DFT results

compound; symmetry; functional; theoretical density [g/cc]; ΔE vs. competing phases [meV atom⁻¹]; cohesive energy (E_coh) [eV/atom]; total density of states (TDOS) at E_F [per eV per atom]
Ti8CN3; C2/m, no. 12; r2SCAN; 4.82; 37; 6.20; 0.61
CaLu2Co9; R-3m, no. 166; r2SCAN; 8.91; 53; 4.51; 0.84